First-principles data

PBEsol0 run on AlPS3Se (P1) finished: calculated band gap = 3.7 eV
AM05 run on MgCd2WO6 (R3), strained +4.5% in shear between [0001] and [11-20] finished: calculated band gap = 2.4 eV
r2SCAN run on carborundum (SiC) (C2/m) finished: calculated band gap = 0.6 eV; vs experiment: SiC (2H, P63mc): band gap = 3.3 eV
HISS run on Sr2CaSnTeSe3 (Pm) finished: calculated band gap = 2.5 eV
PBEsol+DMFT run on Ba2CoIr3As4 (C222) finished: calculated band gap = 0.0 eV
RS-DDH+SOC run on ScGaF6 (R-3) finished: calculated band gap = 12.3 eV
r2SCAN0 run on InAl5Sb6 (R3) finished: calculated band gap = 2.2 eV
GW (G0W0 from HSE06) run on SiSe2 (I-42d) finished: calculated band gap = 4.0 eV; vs experiment: SiSe2 (phase not stated): band gap = 2.4 eV